Computed values

r2SCAN+rVV10 gives the reaction O-Ni(C5H5)* + N2H4 → O-Ni(NHNH2)* + CpH (co-reactant's ligand exchange; following O-H* + NiCp2 → O-Ni(C5H5)* + CpH; the grafted Ni is bonded to one O of the surface) on α-cristobalite SiO2(101) with 4.9 single silanols per nm² (1.63 nm² cell) a zero-point vibrational energy (ZPVE) correction to the barrier height, measured from the adsorbed state of -0.15 eV, a zero-point energy correction to the transition-state energy relative to the separated reactants of -0.04 eV, a zero-point energy correction to the adsorption energy before reaction of 0.11 eV and a ZPE(separated products) − ZPE(separated reactants) of -0.03 eV.

r2SCAN+rVV10 gives the ligand transfer F* + Zn(CH3)2 → CH3* + ZnF(CH3), which hands CH3 to a top In atom (originally bonded to 3 O and 3 F) on fluorinated bixbyite In2O3(111), with 3.4 F per nm² (1.78 nm² cell) (remark: the reagent may bind far more strongly at the surface's O) a ΔZPE of activation from the adsorbed state of -0.01 eV and a zero-point correction to the adsorption energy before reaction of 0.04 eV.

r2SCAN+rVV10 gives the etch step (*Si)3SiF + HF(g) + HF(g) → (*Si)2SiF2 + *SiH + HF(g) (HF breaking the Si-Si back bond, with a second HF as the proton's relay) on Si(111) terminated with one H per outermost Si atom (surface unit cell of 1.15 nm²) (remark: the relay never takes the proton) a ΔZPE of activation from the adsorbed state of -0.14 eV and a zero-point energy correction to the transition-state energy, relative to the separated reactants of 0.01 eV.

r2SCAN+rVV10 gives the etch step (*N)2SiF2 + COF2(g) → (*N)SiF3 + *N(COF) (COF2 breaking the Si-N back bond; once the site has reacted with 1 HF; the site also has a dative bond to *NH2) on F/NH-terminated β-Si<sub>3</sub>N<sub>4</sub>(0001) (6.0 F/nm², 6.0 NH/nm²) (1.50 nm² supercell) a ZPE correction to E<sub>a</sub> (adsorbed state → TS) of -0.02 eV, a ZPE correction to the transition-state energy relative to the separated reactants of 0.00 eV, a ZPE correction to the reactant adsorption energy of 0.02 eV and a zero-point vibrational energy (ZPVE) contribution to the reaction energy from isolated reactants to product of 0.05 eV.

r2SCAN+rVV10 gives the etch step (*Ge)2(*GeH)Ge(SH) + H2O(g) → (*Ge)2(*GeH)Ge(OH) + H2S(g) (H2O replacing SH) on Ge(100)-(2×1), with one SH and one H on each dimer, and every SH on the same side of the row (at a site where one Ge atom starts bonded to S at 2.26, Ge at 2.45, Ge at 2.46, Ge at 2.50 Å, 1.28 nm² cell) a ΔZPE of activation from the adsorbed state of -0.03 eV, a zero-point energy correction to the transition-state energy, relative to the separated reactants of 0.05 eV, a zero-point correction to the adsorption energy before reaction of 0.08 eV and a ZPVE correction to ΔE<sub>rxn</sub> (separated products relative to separated reactants) of -0.06 eV.

r2SCAN+rVV10 predicts that the etch step PF3(g) → F (on 1 In) + PF2 (on 1 P) (PF3 breaking its P-F bond) on InP(110) at zero adsorbate coverage (surface unit cell of 1.47 nm²) (remark: the saddle may be that of another motion) has a ΔZPE of activation from the adsorbed state of -0.03 eV and a zero-point energy correction to the transition-state energy, relative to the separated reactants of 0.00 eV.

r2SCAN+rVV10 predicts that the reaction CH3* + H* → CH4(g) (recombinative desorption) at two bonded surface atoms (In-CH3 and N-H) on otherwise uncovered (11-20) surface of InN (surface cell area 1.40 nm²) (remark: the saddle covers only a later part of the step; the surface rearranged as it relaxed) has a zero-point correction to the activation barrier of -0.15 eV.

r2SCAN+rVV10 gives the ligand transfer O* + MoF6 → O-MoF5* + F*, which hands F to a top Sn atom (originally bonded to 5 O) on pristine rutile SnO<sub>2</sub>(110) (surface unit cell of 1.29 nm²) (remark: sensitive to the slab's thickness; the saddle may be that of another motion) a ΔZPE of activation from the adsorbed state of -0.02 eV and a zero-point energy correction to the transition-state energy, relative to the separated reactants of 0.05 eV.

r2SCAN+rVV10 gives the etch step (*Ge)(*Si)(*SiH)GeH + HCl(g) → (*Ge)(*Si)GeHCl + *SiH2 (HCl breaking the Ge-Si dimer bond) on Si<sub>0.5</sub>Ge<sub>0.5</sub>(100)-(2×1):H (one H per dimer atom) (Ge centre, starting bond lengths Ge–H 1.54 Å, Ge–Si 2.40 Å, Ge–Si 2.46 Å, Ge–Ge 2.44 Å, 2.46 Å bond cleaved, surface area per cell 1.22 nm²) (remark: one random arrangement of the alloy) a ZPE correction to E<sub>a</sub> (adsorbed state → TS) of -0.06 eV, a ZPE correction to the transition-state energy relative to the separated reactants of -0.04 eV, a ZPE correction to the reactant adsorption energy of 0.03 eV and a zero-point vibrational energy (ZPVE) contribution to the reaction energy from isolated reactants to product of 0.06 eV.

r2SCAN+rVV10 gives the reaction O-H* + Ga(NMe2)3 → O-Ga(NMe2)2* + HNMe2 (first ligand exchange) on (0001) surface of α-Al<sub>2</sub>O<sub>3</sub>, hydroxylated with 15.3 bridging OH per nm² (1.37 nm² surface cell) a ΔZPE (adsorbed reactants → transition state) of 0.00 eV, a zero-point energy correction to the transition-state energy relative to the separated reactants of 0.03 eV and a zero-point energy correction to the adsorption energy before reaction of 0.03 eV.

r2SCAN+rVV10 gives the etch step (*C)2(*CH)CH + H2O(g) → (*C)2(*CH)C(OH) + H2(g) (H2O replacing H) on diamond(100)-(2×1), with one H on each dimer atom (1.01 nm² cell) a ZPE correction to E<sub>a</sub> (adsorbed state → TS) of -0.29 eV, a ZPE correction to the transition-state energy relative to the separated reactants of -0.27 eV, a ZPE correction to the reactant adsorption energy of 0.01 eV and a ΔE<sub>ZPE</sub> (separated reactants → separated products) of -0.22 eV.

r2SCAN+rVV10 gives the reaction H2(g) + Cl* → H* + HCl(g) (exchange with a surface group; the molecule's H atom bonds to the surface group's Cl atom, and the rest of the molecule stays on the surface) at a surface Ga atom on otherwise clean GaAs(111)A-2×2 (a neighbouring As bears H, 1.66 nm² cell) a zero-point vibrational energy (ZPVE) correction to the barrier height, measured from the adsorbed state of -0.03 eV, a zero-point energy correction to the transition-state energy relative to the separated reactants of 0.04 eV, a zero-point energy correction to the adsorption energy before reaction of 0.06 eV and a ZPE(separated products) − ZPE(separated reactants) of 0.07 eV.

r2SCAN+rVV10 predicts that the reaction O-H* + TiCl4 → O-TiCl3* + HCl (first ligand exchange) on hydroxylated m-HfO<sub>2</sub>(-111) with 2.3 terminal OH, 2.3 bridging OH and 2.3 H<sub>2</sub>O per nm² (1.31 nm² surface cell) (remark: other bonds change too) has a ΔZPE (adsorbed reactants → transition state) of -0.06 eV, a zero-point energy correction to the transition-state energy relative to the separated reactants of -0.02 eV and a ZPE contribution to ΔE<sub>rxn</sub> (separated products relative to separated reactants) of -0.11 eV.

r2SCAN+rVV10 gives the reaction H2 → H* + H* (dissociative adsorption) on clean (111) surface of Al (surface cell area 1.10 nm²) a zero-point vibrational energy (ZPVE) correction to the barrier height, measured from the adsorbed state of -0.07 eV, a zero-point energy correction to the transition-state energy relative to the separated reactants of -0.04 eV, a zero-point energy correction to the adsorption energy before reaction of 0.03 eV and a zero-point correction to ΔE<sub>rxn</sub>, from the separated reactants to the product of 0.03 eV.

r2SCAN+rVV10 gives the reaction SiCl4 → SiCl3* + Cl* (dissociative adsorption) on bare Ir(111) (1.02 nm² cell) a zero-point vibrational energy (ZPVE) correction to the barrier height, measured from the adsorbed state of 0.00 eV, a zero-point energy correction to the transition-state energy relative to the separated reactants of -0.02 eV, a zero-point energy correction to the adsorption energy before reaction of -0.02 eV and a zero-point correction to ΔE<sub>rxn</sub>, from the separated reactants to the product of 0.00 eV.

r2SCAN+rVV10 predicts that the reaction SiCl4 → SiCl3* + Cl* (dissociative adsorption) on bare Pt(111) (1.07 nm² cell) (remark: its electronic state is in doubt) has a zero-point vibrational energy (ZPVE) correction to the barrier height, measured from the adsorbed state of 0.00 eV, a zero-point energy correction to the transition-state energy relative to the separated reactants of -0.02 eV, a zero-point energy correction to the adsorption energy before reaction of -0.01 eV and a zero-point correction to ΔE<sub>rxn</sub>, from the separated reactants to the product of 0.00 eV.